Au2Ag3In2 (space group C2/m), Pd substituting for Ag (next to 5 Ag, 4 Au and 3 In), 1 in 12 / PBEsol / substitution energy: -0.51 eV
cubic perovskite RbUO3, Na substituting for Rb, 1 in 8 / r²SCAN / substitution energy: 0.57 eV
minium (Pb3O4), Pd substituting for Pb (6-fold site), 1 in 12 / r2SCAN+rVV10 / substitution energy: 1.63 eV
PdAl2 (space group Fm-3m), W substituting for Pd, 1 in 16 / LDA (remark: doubtful: it includes the strain energy of another functional's geometry) / substitution energy: 4.06 eV
Ti (space group C2/m), substitutional Hf impurity (site 1 of 2), 1 in 36 / PET-MAD-S 1.6 (machine-learned potential) / substitution energy: 0.19 eV
Cd2SnS2Se (space group P3m1), Cl substituting for Se, 1 in 4 / r2SCAN+SOC (remark: doubtful: it includes the strain energy of another functional's geometry) / substitution energy: -0.21 eV
Cd3 Sn1 Te4 (space group I-42m), Al substituting for Sn, 1 in 4 / PET-MAD-S 1.6 (machine-learned potential) / substitution energy: -0.71 eV
ordered Hg0.25Zn0.75S0.625Se0.375 (space group P3m1), Te substituting for S (site 4 of 5), 1 in 15 / PBEsol / substitution energy: 0.93 eV